{"compound": "ScTi5In6", "space_group": "Immm", "method": "r²SCAN", "g(EF) [per eV per atom]": 0.41}